Simulation summary

ZrNbMo [Imma], neutral Mo-on-Zr antisite, 36-atom cell / GGA-PBEsol / near-Fermi-level density of states (DOS, window half-width ≈ 0.4 eV): 0.947 states/eV per atom
NiAs-type ScTe / r2SCAN+SOC / near-Fermi-level density of states (DOS, window half-width ≈ 0.4 eV): 0.749 states/eV per atom